Computed values

## H2 adsorbed on Rh(111) precovered with 7.9 H per nm², 1.01 nm² cell
RPBE//rev-vdW-DF2 results
remark: the same calculation in rev-vdW-DF2 missed its lab check on clean surfaces; it may split as it lands
coverage-induced change in adsorption energy from the clean surface (positive if weaker): 0.10 eV

## Mo(CH2CHCH2)Cp(CO)2 adsorbed on Mo(110) precovered with 2.9 CH2CHCH2 per nm², simulation cell of 1.75 nm² in the surface plane
optB88-vdW//rev-vdW-DF2 results
remark: the same calculation in rev-vdW-DF2 missed its lab check on clean surfaces; the layer rearranges into a higher form than its reference, and a lower one may exist; an adsorbed state may be short-lived; it may split as it lands; the search may have missed a lower arrangement of the layer
coverage-induced change in adsorption energy from the clean surface (positive if weaker): 2.39 eV

## Ru(dmbd)(CO)3 adsorbed on Ru(0001) precovered with 3.8 NH per nm², 1.59 nm² cell, dmbd: 2,3-dimethylbutadiene
RPBE//rev-vdW-DF2 results
remark: the same calculation in rev-vdW-DF2 missed its lab check on clean surfaces; a ligand is bound by another atom than usual; an adsorbed state may be short-lived
coverage-induced change in adsorption energy from the clean surface (positive if weaker): 0.84 eV

## CH3 on EtCp-precovered Ir(111) (1.9 EtCp/nm²), simulation cell of 1.61 nm² in the surface plane
rev-vdW-DF2 results
remark: this method missed its lab check on clean surfaces; the clean surface's cell may differ in width
coverage-induced change in adsorption energy from the clean surface (positive if weaker): 0.10 eV